Computed values

compound, case, theory, remark, binding energy (positive if bound) relative to interstitial H 5.5 Å into the amorphous La2O3 (Fermi level at the CBM of amorphous La2O3) [eV]
an O vacancy with added H near the interface of amorphous La2O3 on amorphous SiO2, 1.8 Å into the amorphous La2O3 from interface 1, r2SCAN, one site in one model; a lower electronic state wasn't relaxed; not checked against measurements, 0.22